crystal	space group	method	result
Cu(NO$_3$)$_2$	#2	r2SCAN+rVV10	electron mass 4° off the a-axis 3.5 m0; electron effective mass at 3° from the normal to the ac plane 30 m0
C$_{10}$H$_8$Cl$_2$MnN$_2$	#50	r2SCAN+rVV10	effective electron mass in the c direction 1.9 m0; m$_e$*[100] 4.2 m0
cadmium rhodium neptunium oxide (CdRhNpO$_6$)	#163	DFT-r2SCAN	electron mass m* in the basal (ab) plane 6.6 m0; effective electron mass in the c direction 20 m0
C$_{16}$H$_{18}$Br$_2$N$_2$Zn	#11	r2SCAN+rVV10	m$_e$*[100] 2.9 m0; b-axis electron effective mass 4.9 m0
potassium phosphide (KP)	#19	r2SCAN+rVV10	m$_e$*[100] 0.32 m0; effective electron mass in the c direction 0.79 m0; b-axis electron effective mass 3.1 m0
GeV$_2$O$_6$	#2	r2SCAN+U	electron mass 22° off the a-axis 0.84 m0; electron effective mass at 24° from the normal to the ab plane 1.4 m0; electron effective mass at 10° from the normal to the ac plane 4.0 m0
K3Zn2HF6	I4/mmm	DFT-r2SCAN	electron mass m* in the basal (ab) plane 0.57 m0; effective electron mass in the c direction 0.66 m0
rubidium magnesium uranium telluride (RbMgUTe$_3$)	#11	r2SCAN+rVV10	b-axis electron effective mass 0.20 m0; electron mass 2° off the a-axis 0.65 m0; electron effective mass at 2° from the normal to the ab plane 5.1 m0
calcium hafnium tungsten oxide (Ca$_2$HfWO$_6$)	#14	r2SCAN+U	electron effective mass at 2° from the normal to the ab plane 1.7 m0; electron mass 2° off the a-axis 10 m0; b-axis electron effective mass 19 m0
La3SbO7	Cmcm	DFT-r2SCAN	b-axis electron effective mass 0.67 m0; effective electron mass in the c direction 0.71 m0; m$_e$*[100] 0.74 m0
sodium cadmium nickel fluoride (Na$_2$CdNiF$_6$)	#14	r2SCAN+U	electron effective mass at 8° from [10−1] 0.55 m0; effective electron mass m*$_e$ (⊥ to that direction) 0.54 m0
mercury aluminum bromide (HgAl$_2$Br$_8$)	#12	r2SCAN+rVV10	electron mass 11° off the a-axis 0.67 m0; b-axis electron effective mass 1.1 m0; electron effective mass at 11° from the normal to the ab plane 2.0 m0
potassium chromium hafnium sulfide (K$_2$CrHf$_2$S$_6$)	#12	DFT-r2SCAN	electron mass 3° off the a-axis 1.3 m0; b-axis electron effective mass 1.5 m0; electron effective mass at 3° from the normal to the ab plane 13 m0
KHg2MnCl8	P-1	r2SCAN+U+rVV10	electron effective mass at 10° from [101] 5.7 m0; electron effective mass at 21° from [110] 9.5 m0
PbCu(CO$_3$)$_2$	#2	DFT-r2SCAN	electron mass 5° off the a-axis 6.0 m0; electron effective mass at 15° from the normal to the ac plane 35 m0
C$_{24}$H$_{20}$I$_2$N$_4$O$_{10}$	#2	r2SCAN+rVV10	electron effective mass at 15° from the normal to the ac plane 3.2 m0; m$_n$* at 19° to the bc-plane normal 9.3 m0; m$_e$* (9° from [001]) 16 m0